* CsFe2F6 (Imma): HSE06 largest local moment 4.10 Bohr magnetons, magnetization 0.00 T, min(E_non-FM) − EFM -38 meV per magnetic atom
* Ca2MnPoO6 (P21/m): r²SCAN+U largest local moment 3.05 Bohr magnetons, magnetization 0.00 T, spin polarization ratio at the Fermi energy (absolute value) 0.0 %, min(E_non-FM) − EFM -6 meV per magnetic atom
* CrVF6 (R-3): r²SCAN+rVV10 net magnetization 0.62 μB/atom
* NaLiMnO2 (Amm2): GGA-PBEsol theoretical density 3.22 g/cm³